Formula; System; Theory; Remark; Frozen-atom removal energy (to take neutral HfBr far away with every atom frozen) [eV]
monoclinic HfO2 (-111) slab, initially bare and then modified by exchanging O for 2 Br (0.8 per nm²); recoil ejection of HfBr from the surface, whole HfBr group kicked away from the surface along its normal, ligands shared with neighbours included, 6 Hf-O and 1 Br-Hf surface bonds, Hf 2.67 Å below the topmost atom, 1.31 nm² slab cell at 0 K; HSE06 on r2SCAN geometries; not checked against measurements; 21.68